{"formula": "Ca2SeF2", "sg": "I4/mmm", "xc": "r²SCAN", "calculated bandgap [eV]": 3.23}